Calculated properties

non-crystalline InGaZnO4, Ga atom (bonded to 4 O; 3.52 Å from the defect) at an O vacancy holding one H (charge +1; as H on metal; the missing O was bonded to 3 In and 1 Zn; nearest metals Zn at 1.9 Å, In at 2.0 Å, In at 2.4 Å, In at 2.4 Å and Ga at 3.5 Å) by HSE06 on r2SCAN geometries (remark: such values missed their lab check; a learned potential made the glass) → quadrupole coupling C_Q of ⁷¹Ga -10.5 MHz